DFT results

We ran r²SCAN+U on Li4FeTaO6 (C2) and found that its electron m* (∥ b) is 16 m₀, its effective mass of electrons at an angle of 10° to the crystallographic c axis is 26 m₀ and its conduction-band effective mass 10° off the bc-plane normal is 33 m₀.

When Nb3Ba2FrO10 (P4/mmm, no. 123) is calculated with DFT-r2SCAN, the ab-plane effective electron mass is 0.31 m₀.

When Rb2Fe2Cl7 (C2/m) is calculated with r²SCAN+U+rVV10, the electron effective mass along a is 8.3 m₀.

We ran DFT-r2SCAN on AgScGeS3 (Cmcm) and found that its electron effective mass along a is 0.26 m₀, its electron effective mass along c is 0.64 m₀ and its electron m* (∥ b) is 2.3 m₀.

When BPBr6 (Pnma, no. 62) is calculated with r²SCAN+rVV10, the electron m* (∥ b) is 1.1 m₀, the electron effective mass along c is 3.9 m₀ and the electron effective mass along a is 6.1 m₀.

When Nb3Br7Cl (P3m1, no. 156) is calculated with r²SCAN+rVV10, the ab-plane effective electron mass is 5.1 m₀.

When Au2Cs3F (Cmcm, no. 63) is calculated with DFT-r2SCAN, the electron effective mass along a is 0.37 m₀, the electron effective mass along c is 0.84 m₀ and the electron m* (∥ b) is 3.2 m₀.

When HgGdRbTe3 (Cmcm, no. 63) is calculated with r²SCAN+rVV10, the electron effective mass along a is 0.20 m₀, the electron effective mass along c is 0.36 m₀ and the electron m* (∥ b) is 0.52 m₀.

We ran r²SCAN+rVV10 on ZrNp3Cs3Se8 (R-3m, no. 166) and found that its ab-plane effective electron mass is 0.39 m₀ and its electron effective mass along c is 1.1 m₀.

We ran DFT-r2SCAN on LiSmS2 (R-3m) and found that its ab-plane effective electron mass is 0.45 m₀ and its electron effective mass along c is 0.53 m₀.

When Al2Ca3As4 (Pnnm, no. 58) is calculated with DFT-r2SCAN, the electron effective mass along c is 0.13 m₀, the electron m* (∥ b) is 1.4 m₀ and the electron effective mass along a is 1.8 m₀.

When IrBaCl6 (C2/c, no. 15) is calculated with r²SCAN+rVV10, the effective electron mass along a* is 19 m₀ and the electron m* (∥ b) is 21 m₀.

We ran DFT-r2SCAN on hanawaltite (Hg7O3Cl2) and found that its electron m* (∥ b) is 0.29 m₀, its electron effective mass along a is 0.53 m₀ and its electron effective mass along c is 0.89 m₀.

When AgSbS2 (P2/c) is calculated with DFT-r2SCAN, the me* (8° from [100]) is 0.26 m₀, the electron m* (∥ b) is 0.49 m₀ and the electron effective mass at 8° from c* is 1.4 m₀.

When RhNa2RbH6 (P-3m1, no. 164) is calculated with DFT-r2SCAN, the ab-plane effective electron mass is 0.65 m₀ and the electron effective mass along c is 0.63 m₀.

We ran DFT-r2SCAN on PaRaO2N (P4/mmm, no. 123) and found that its ab-plane effective electron mass is 5.4 m₀ and its electron effective mass along c is 7.2 m₀.

We ran DFT-r2SCAN on BiAg2Na4P (Amm2, no. 38) and found that its electron effective mass along a is 0.17 m₀, its electron effective mass along c is 0.51 m₀ and its electron m* (∥ b) is 0.79 m₀.

When HoTe2O5Cl (P-1, no. 2) is calculated with r²SCAN+rVV10, the effective mass of electrons at an angle of 8° to [110] is 0.53 m₀, the effective mass of electrons at an angle of 4° to [1−10] is 0.93 m₀ and the effective mass of electrons at an angle of 7° to the crystallographic c axis is 2.5 m₀.

When RbNiThS3 (Cmcm) is calculated with r²SCAN+rVV10, the electron effective mass along c is 5.1 m₀ and the electron m* (∥ b) is 9.4 m₀.

When HgCu2GeTeS3 (Cm, no. 8) is calculated with DFT-r2SCAN, the effective mass of electrons at an angle of 13° to [101] is 0.084 m₀, the electron m* (∥ b) is 0.098 m₀ and the effective mass of electrons in the [10−1] direction is 0.10 m₀.

When VNaRb2OF5 (I4mm, no. 107) is calculated with r²SCAN+U, the ab-plane effective electron mass is 17 m₀ and the electron effective mass along c is 19 m₀.

We ran DFT-r2SCAN on AgBO2 (Cc, no. 9) and found that its me* (37° from [100]) is 0.64 m₀, its electron m* (∥ b) is 0.85 m₀ and its electron effective mass at 37° from c* is 1.3 m₀.

When Ag3SbF12 (P-1, no. 2) is calculated with DFT-r2SCAN, the electron effective mass along c is 0.25 m₀, the effective mass of electrons (6° from the normal to the a–c plane) is 6.6 m₀ and the conduction-band effective mass 8° off the bc-plane normal is 20 m₀.

When InKCl3 (P-3, no. 147) is calculated with r²SCAN+rVV10, the ab-plane effective electron mass is 1.5 m₀ and the electron effective mass along c is 0.67 m₀.